GGA-PBE gives MnSi2Sr [I4/mmm] a ρ_calc of 3.864 g/cc, a mean nearest-neighbor separation of 2.660 angstrom, a unit-cell edge length a of 3.850 angstrom, a cell parameter along the c axis of 23.05 angstrom and an average distance from the Si site to its 4 nearest neighbors of 2.532 angstrom.
GGA-PBE predicts that Ge3PbSi2 [P3m1] has a ρ_calc of 5.253 g/cc, a mean nearest-neighbor separation of 2.477 angstrom, a unit-cell edge length a of 4.120 angstrom, a cell parameter along the c axis of 10.35 angstrom and an average distance from the Pb site to its 4 nearest neighbors of 2.697 angstrom.
GGA-PBEsol predicts that AlCHfTa [P-3m1] has a ρ_calc of 10.91 g/cc, a mean nearest-neighbor separation of 2.368 angstrom, a unit-cell edge length a of 3.157 angstrom, a cell parameter along the c axis of 14.05 angstrom and an average distance from the Hf site to its 3 nearest neighbors of 2.220 angstrom.
GGA-PBEsol gives HfS8Ti2V [P2/m] a ρ_calc of 4.394 g/cc, a mean nearest-neighbor separation of 2.380 angstrom, a unit-cell edge length a of 5.357 angstrom, a lattice parameter b of 3.365 angstrom, a cell parameter along the c axis of 12.19 angstrom and a conventional-cell β of 90.33 deg.